DFT results

Crystal & Method & Remark & Shortest N-N contact [angstrom] & Shortest N-Ta contact [angstrom] & Shortest Ta-Ta contact [angstrom] \\
\hline
(50$\bar{5}$1) TB in TaN (WC structure) & DFT (r2SCAN) & a lower structure may exist & 2.58 & 2.07 & 2.79 \\